DFT results

tetragonal Y2Au2Pb (space group P4_2/mnm); hybrid DFT (HSE06); calculated band gap 0.00 eV
orthorhombic TaI2Cl2 (space group Immm); r2SCAN+rVV10; electron mass parallel to the c-axis 1.2 m_e; electron effective mass along the a axis 3.2 m_e; electron effective mass along b 3.6 m_e
NaAlBr4 (space group Pnma); hybrid DFT (HSE06); calculated minimum direct energy gap 5.51 eV; calculated E_g (with SOC) 5.46 eV
orthorhombic Bi2PdO4 (space group Pbca); DFT (r2SCAN); n(O 2p) per atom summed over filled states 5.0; occupied O 2p band center relative to the valence band maximum -3.58 eV
rhombohedral CaAuSb (space group R3m); r2SCAN+rVV10; heat of formation -0.85 eV atom⁻¹
Sr3CaSi8 (space group R32); DFT (r2SCAN) (remark: metallic, and in good metals electrons carry most of the heat); Pugh ratio (K/G) 1.99; longitudinal sound velocity 5.82 km s⁻¹; transverse speed of sound 3.19 km s⁻¹; Debye-averaged speed of sound 3.56 km s⁻¹; Debye characteristic temperature 374 K; minimum lattice thermal conductivity κ_min 0.84 W/(m K)
monoclinic Ba2In3Ga (space group Cm); DFT (r2SCAN); absorption cross section per unit volume of a small sphere in water from 400 to 700 nm 12 μm²/μm³; absorption cross section per unit volume of a small sphere in water from 700 to 1350 nm 3.4 μm²/μm³
C11H12O3 (space group C2); r2SCAN+rVV10; closest C–H contact distance 1.08 Å; closest C–O contact distance 1.22 Å; C–C nearest-neighbor distance 1.39 Å
monoclinic thiodithiazyl dichloride (space group P2_1); r2SCAN+rVV10; V/N 21.0 Å^3/atom
rhombohedral Cs3Cu3As2 (space group R-3m); r2SCAN+rVV10; n(Cs 5p) per atom summed over filled states 6.0; occupied Cs 5p band center relative to the valence band maximum -9.44 eV; n(Cu 3d) per atom summed over filled states 9.8; occupied Cu 3d band center relative to the valence band maximum -1.83 eV; n(As 4s) per atom summed over filled states 1.7; occupied As 4s band center relative to the valence band maximum -10.14 eV
cubic La5Ru3Ga2 (space group I2_13); DFT (r2SCAN); L* value 80; a* value -2; b* 1; CIELAB chroma 2
monoclinic CuTi2O2(PO4)2 (space group P2_1/c); r2SCAN+U; heat of formation -2.63 eV atom⁻¹
tetragonal LaBiS (space group P4/nmm); r2SCAN+rVV10 (remark: metallic, and in good metals electrons carry most of the heat); r²SCAN Wiedemann-Franz electronic thermal conductivity κ_el at 300 K 50 W/(m K); Pugh ratio (K/G) 1.64; longitudinal sound velocity 4.05 km s⁻¹; transverse speed of sound 2.35 km s⁻¹; Debye-averaged speed of sound 2.61 km s⁻¹; Debye characteristic temperature 256 K; minimum lattice thermal conductivity κ_min 0.53 W/(m K)
triclinic AcNpO4(OH)2 (space group P-1); DFT (r2SCAN); heat of formation -2.47 eV atom⁻¹
orthorhombic Sc5Ir6Ga (space group Immm); DFT (r2SCAN); L* value 77; a* value 2; b* 17; CIELAB chroma 17
monoclinic ZrFeZn11 (space group C2/m); DFT (r2SCAN); total magnetic moment per atom 0.00 μB per atom
tetragonal Ni6CuAl (space group P4/mmm); DFT (r2SCAN); shear modulus 89.2 GPa; E-modulus 233 GPa; Poisson coefficient 0.31; density ρ 8.47 g cm⁻³; bulk modulus B 203 GPa; A_U 1.4
tetragonal zinc tin antimonide (space group I-42d), Mössbauer signal from 119Sn nuclei; r2SCAN+rVV10; Sn isomer shift δ (vs. CaSnO3 or SnO2) 1.96 mm/s; quadrupolar splitting for Sn -0.04 mm/s; electric field gradient V_zz at Sn 0.48 ×10²¹ V/m²; (V_xx − V_yy)/V_zz at the Sn site 0.00
tetragonal Ni4CuZn5 (space group P4/mmm); DFT (r2SCAN); L* value 81; a* value -1; b* 16; CIELAB chroma 16
orthorhombic CaMg2Ga6 (space group Immm); DFT (r2SCAN); reflectivity (450 nm) 63 %; reflectivity (550 nm) 62 %; reflectivity (633 nm) 60 %; reflectivity (650 nm) 60 %
monoclinic Pd8AlSi2 (space group C2/m); DFT (r2SCAN); ε″ (interband, 0.5 eV) 70; ε″ (interband, 0.75 eV) 44; ε″ (interband, 1 eV) 23; ε″ (interband, 1.25 eV) 18; ε″ (interband, 1.5 eV) 17; ε″ (interband, 2 eV) 17
monoclinic AgGeF6 (space group C2/m); r2SCAN+rVV10; CBM effective mass 9.90 m_e
tetragonal NaHg2InS4 (space group I-42m); r2SCAN+rVV10; occupied S 3p band center relative to the valence band maximum -2.03 eV
SrSiTeO6 (space group P-31c); DFT (r2SCAN); K_0 122 GPa